Task: estimate the MACE-MPA-0 (machine-learned potential) result for ZnTlAs3O6 (R3, rhombohedral).
Answer: elastic tensor component C11 21.48 GPa, elastic tensor component C12 13.75 GPa, elastic tensor component C13 13.37 GPa, elastic tensor component C33 68.28 GPa and elastic tensor component C44 0.64 GPa

Q: What does PET-OMAD-S (machine-learned potential) give for CaHg2Sb2 (P-3m1, trigonal)?
A: The elastic tensor component C11 is 69.49 GPa, the elastic tensor component C12 is 39.97 GPa, the elastic tensor component C13 is 26.67 GPa, the elastic tensor component C33 is 53.72 GPa and the elastic tensor component C44 is -1.07 GPa.

Task: estimate the DFT (PBEsol) result for GeRu2O6 (P-31m, trigonal) (remark: doubtful: the cell is unstable against strain in DFT).
Answer: elastic tensor component C11 -21.93 GPa, elastic tensor component C12 581.6 GPa, elastic tensor component C13 192.7 GPa, elastic tensor component C33 344.2 GPa and elastic tensor component C44 176.0 GPa

Q: What does PET-MAD-S 1.6 (machine-learned potential) give for LiNaMoSe4 (I-4, tetragonal)?
A: The elastic tensor component C11 is 15.47 GPa, the elastic tensor component C12 is 6.90 GPa, the elastic tensor component C13 is 10.57 GPa, the elastic tensor component C33 is 21.26 GPa and the elastic tensor component C44 is -2.66 GPa.

Q: What does HSE06 hybrid DFT give for BaRu2Cd (R-3m)?
A: The elastic tensor component C11 is 87.86 GPa, the elastic tensor component C12 is 214.8 GPa, the elastic tensor component C13 is 13.03 GPa, the elastic tensor component C33 is 105.8 GPa and the elastic tensor component C44 is 10.08 GPa.

Q: What does SevenNet-l3i5 (machine-learned potential) give for RbLi2As (Fm-3m, cubic) (remark: doubtful: the cell is unstable against strain in DFT)?
A: The elastic tensor component C11 is 56.27 GPa, the elastic tensor component C12 is 13.37 GPa and the elastic tensor component C44 is -47.03 GPa.

Q: What does PET-MAD-S 1.6 (machine-learned potential) give for AgPdSn2 (P4/mmm, tetragonal)?
A: The elastic tensor component C11 is 80.05 GPa, the elastic tensor component C12 is 47.58 GPa, the elastic tensor component C13 is 65.84 GPa, the elastic tensor component C33 is 92.05 GPa and the elastic tensor component C44 is -13.83 GPa.

Task: estimate the MACE-MPA-0 (machine-learned potential) result for Ti3Ru (Fm-3m).
Answer: elastic tensor component C11 234.8 GPa, elastic tensor component C12 101.6 GPa and elastic tensor component C44 -4.79 GPa

Task: estimate the PET-OMAD-S (machine-learned potential) result for Mg2IrSi2 (P4/mbm, tetragonal) (remark: doubtful: the cell is unstable against strain in DFT).
Answer: elastic tensor component C11 136.3 GPa, elastic tensor component C12 262.8 GPa, elastic tensor component C13 30.36 GPa, elastic tensor component C33 156.9 GPa and elastic tensor component C44 25.72 GPa

Task: estimate the SevenNet-0 (machine-learned potential) result for SrVF6 (R-3m, rhombohedral).
Answer: elastic tensor component C11 51.63 GPa, elastic tensor component C12 70.05 GPa, elastic tensor component C13 37.58 GPa, elastic tensor component C33 96.54 GPa and elastic tensor component C44 2.52 GPa

Q: What does DFT (PBEsol) give for Mg3ZnSn2O8 (P-3m1) (remark: doubtful: the cell is unstable against strain in DFT)?
A: The elastic tensor component C11 is 147.4 GPa, the elastic tensor component C12 is 94.64 GPa, the elastic tensor component C13 is 60.43 GPa, the elastic tensor component C33 is 298.5 GPa and the elastic tensor component C44 is 15.94 GPa.

Task: estimate the PET-MAD-S 1.6 (machine-learned potential) result for Pb2HgSnTe4 (R3m, rhombohedral).
Answer: elastic tensor component C11 46.91 GPa, elastic tensor component C12 41.48 GPa, elastic tensor component C13 31.93 GPa, elastic tensor component C33 56.18 GPa and elastic tensor component C44 -0.53 GPa

Q: What does SevenNet-l3i5 (machine-learned potential) give for PtNiAl2 (I-4m2, tetragonal)?
A: The elastic tensor component C11 is 197.3 GPa, the elastic tensor component C12 is 209.0 GPa, the elastic tensor component C13 is 121.3 GPa, the elastic tensor component C33 is 225.6 GPa and the elastic tensor component C44 is -14.28 GPa.

Task: estimate the PET-OMat-S (machine-learned potential) result for PbZnSnS3 (P3m1, trigonal) (remark: doubtful: it relaxed to a cell whose proportions differ from the given one's by over 8%).
Answer: elastic tensor component C11 7.84 GPa, elastic tensor component C12 93.62 GPa, elastic tensor component C13 9.67 GPa, elastic tensor component C33 16.19 GPa and elastic tensor component C44 -46.21 GPa

Q: What does PET-OMat-S (machine-learned potential) give for V2CuSi (P4/mmm)?
A: The elastic tensor component C11 is 175.8 GPa, the elastic tensor component C12 is 196.2 GPa, the elastic tensor component C13 is 139.7 GPa, the elastic tensor component C33 is 264.2 GPa and the elastic tensor component C44 is 119.2 GPa.

Q: What does DFT (PBEsol) give for ordered Cs0.5Na0.5Cl (P4/nmm, tetragonal) (remark: doubtful: the cell is unstable against strain in DFT)?
A: The elastic tensor component C11 is 1.27 GPa, the elastic tensor component C12 is 42.07 GPa, the elastic tensor component C13 is 6.06 GPa, the elastic tensor component C33 is 28.82 GPa and the elastic tensor component C44 is 3.71 GPa.